Cu2Pd3Ni (space group P4/mmm)
functional: r2SCAN
crystallographic density Dx: 10.64 g/cm^3
decomposition energy (negative if stable): 19 meV per atom
atomisation energy per atom: 4.19 eV atom⁻¹
total density of states (TDOS) at EF: 0.58 per eV per atom

Hf2GeN4 (space group Fd-3m)
functional: r2SCAN
crystallographic density Dx: 9.48 g/cm^3
decomposition energy (negative if stable): 123 meV per atom
atomisation energy per atom: 6.29 eV atom⁻¹
total density of states (TDOS) at EF: 0.08 per eV per atom

MoNb2O6 (space group P-42_1m)
functional: r2SCAN
crystallographic density Dx: 5.97 g/cm^3
decomposition energy (negative if stable): 35 meV per atom
atomisation energy per atom: 6.51 eV atom⁻¹

Re3Se4F (space group P-1)
functional: r2SCAN+rVV10
crystallographic density Dx: 9.20 g/cm^3
decomposition energy (negative if stable): -76 meV per atom
atomisation energy per atom: 5.24 eV atom⁻¹